DFT results

| Formula | Symmetry | Case | Theory | Remark | Result |
|---|---|---|---|---|---|
| TiNbTe | No. 129 | - | r2SCAN+D3(BJ) | - | formation energy -0.52 eV per atom |
| VNi5As | P4/mmm | - | DFT (PBEsol) | - | density of states within about 0.2 eV of the Fermi level 0.976 states/eV per atom; spin polarisation near the Fermi level 33.07 %; largest spin moment on one atom 0.591 μB; magnetocrystalline anisotropy (positive for an easy axis) 0.013 meV/atom; magnetocrystalline anisotropy per volume (positive for an easy axis) 0.174 MJ/m³; orbital moment of the most magnetic element -0.003 μB |
| C10H4Cl5NO2S | No. 2 | -3% uniaxial strain along [001], other dimensions held | r2SCAN+rVV10 | doubtful | electron effective mass 4.02 electron masses |
| Co6CuNi5 | No. 71 | - | PBEsol+DMFT | - | largest lasting moment of a d shell in the paramagnet 1.188 μB; largest instantaneous moment of a d shell 1.721 μB; mass enhancement of the quasiparticles 2.738 |
| PbCd6Te7 | No. 160 | - | DFT (PBEsol) | - | lattice constant a 4.609 Å; lattice constant c 81.81 Å; density 5.874 g/cm³; mean distance to the nearest neighbour 2.834 Å |
| Pb8S5Se3 | No. 12 | C2/m order with 46% unlike pairs | WC | - | theoretical smallest direct gap 0.304 eV |
| Cs2ScAlF4Cl4 | I4/mmm | - | DFT-LDA | - | theoretical band gap 4.09 eV |
| XeCl2 | I4/mmm | - | r2SCAN+D4 | - | lowest optical phonon at the zone centre (negative if imaginary) 57.09 cm⁻¹; mean electronic relative permittivity 2.367; long-wavelength refractive index (mean over directions) 1.539; birefringence (extraordinary less ordinary index) 0.372 |